Simulation summary

We ran r2SCAN on Ta6Mo3Ir (P21/m) and found that its states at Fermi level with spin-orbit coupling is 0.51 per eV per atom. We ran r2SCAN on MnPt6Al5 (C2/m, No. 12) and found that its states at Fermi level with spin-orbit coupling is 0.27 per eV per atom and its cohesive energy with spin-orbit coupling is 5.28 eV/atom. We ran r2SCAN+rVV10 on Y4GeSiTe2 (P2/m, No. 10) and found that its states at Fermi level with spin-orbit coupling is 0.11 per eV per atom. When Cs3Ag2PbBr9 (P-3m1, No. 164) is calculated with r2SCAN+rVV10, the states at Fermi level with spin-orbit coupling is 0.34 per eV per atom. We ran r2SCAN on SrIrGe2 (Cmcm, No. 63) and found that its states at Fermi level with spin-orbit coupling is 0.42 per eV per atom. When La2TaMoN5 (P2_1, No. 4) is calculated with r2SCAN, the states at Fermi level with spin-orbit coupling is 0.11 per eV per atom. When Ra2CrH6 (Fm-3m, No. 225) is calculated with r2SCAN, the states at Fermi level with spin-orbit coupling is 0.31 per eV per atom. When Au5Sn4Sb (R-3m, No. 166) is calculated with r2SCAN, the states at Fermi level with spin-orbit coupling is 0.45 per eV per atom. We ran r2SCAN on CaIr6Ga12 (R-3m, No. 166) and found that its states at Fermi level with spin-orbit coupling is 0.32 per eV per atom. When PdAg4Sn (C2/m, No. 12) is calculated with r2SCAN, the states at Fermi level with spin-orbit coupling is 0.32 per eV per atom. We ran r2SCAN+rVV10 on EuPaAs2 (R-3m) and found that its states at Fermi level with spin-orbit coupling is 1.26 per eV per atom. When Mg3PtIn3 (P6_3/mmc, No. 194) is calculated with r2SCAN, the states at Fermi level with spin-orbit coupling is 0.31 per eV per atom.